Formula  Space group  System  Theory  Remark  Migration barrier for diffusion within the (001) plane (without zero-point energy) [eV]  Migration barrier for diffusion within the (001) plane (with zero-point energy from r2SCAN) [eV]
Ta$_2$C  P$\bar{3}$m1  interstitial Cl ($\mathrm{Cl_{i}}$) diffusion, at rest Cl takes a site of C and pushes that atom out  RPBE on rescaled r²SCAN geometries  not checked against measurements; the lowest interstitial has a host atom off its site, which may take a high barrier to reach; in the undisturbed crystal it would dissolve less, bind to vacancies more strongly and perhaps move faster; one hop wasn't confirmed by a DFT saddle, so a barrier may be higher; reaching this path from the most stable site may cost more  2.20  2.20
Ru$_2$Al$_3$  I4/mmm  interstitial Br ($\mathrm{Br_{i}}$) diffusion  RPBE on rescaled r²SCAN geometries  not checked against measurements; the small cell strains the interstitial, raising its energy; the small cell strains the saddle, raising its energy; reaching this path from the most stable site may cost more  1.91  1.90